DFT results

Crystal, Space group, System, Method, Remark, Result
ordered YAgTe0.5S0.5Se, Cm, -, r2SCAN+SOC, -, hole mass (harmonic mean over directions) 0.420 m_e; energy of mixing from YAgSSe and YAgTeSe in the Cmm2 structure 7.163 meV/atom
B2 RhAl, Pm-3m, -2% uniaxial strain along [110], DFT-PBEsol, -, lowest optical phonon at the zone centre (negative if imaginary) 275.8 cm⁻¹
Ga2Se2Te, R-3m, -, r2SCAN+SOC, doubtful: it includes the strain energy of another functional's geometry, formation energy -0.40 eV per atom
Ca4AsSbO, I4mm, -, PBEsol+D3, -, lowest optical phonon at the zone centre (negative if imaginary) 89.51 cm⁻¹
In2Al4P3As3, P3m1, -, DFT-HSE06, without LO-TO splitting, highest zone-center phonon 463 cm⁻¹
Cs2PbBrI3, Immm, +1.6% biaxial strain in the (001) plane, DFT-r2SCAN, -, mean electronic relative permittivity 3.640; long-wavelength refractive index (mean over directions) 1.908
Ga5AlP3N3, P3m1, -, DFT (LDA), -, computed band gap 0.00 eV
ordered GaP0.8As0.2, I-4m2, -, DFT-r2SCAN, doubtful, electron effective mass 0.30 electron masses